First-principles data

## GeSi7 (Pmm2)
B1WC results
calculated min. direct gap: 1.363 eV

## rhombohedral bismuth iron oxide, [0001] axis strained uniaxially by -1%
PBEsol+SOC results
calculated min. direct gap: 0.806 eV